First-principles data

* amorphous SiO₂ with an amorphous Hf₀.₅Zr₀.₅O₂ overlayer, Zr atom (bonded to 6 O at 2.03 to 2.44 Å; 2.1 Å from the defect's centre; 4.8 Å into the amorphous Hf0.5Zr0.5O2 from the other interface) at an O vacancy (charge 0; 5.6 Å into the amorphous Hf0.5Zr0.5O2 from the interface) in a stack: HSE06 (remark: one small model of the interface; includes a wider rearrangement of the stack) q_IAO(Zr) in the ground state 1.29 e
* Hf0.5Zr0.5O2/SiO2 on Si(001), Zr atom (bonded to 6 O at 1.96 to 2.35 Å; 2.0 Å from the defect's centre; 0.3 Å into the amorphous SiO2 from the SiO2/Hf0.5Zr0.5O2 interface nearest the channel's lower face) at an O vacancy (charge 0; 0.1 Å into the amorphous SiO2 from the SiO2/Hf0.5Zr0.5O2 interface nearest the channel's lower face) in a stack: HSE06 (remark: one small model of the interface) q_IAO(Zr) in the ground state 1.43 e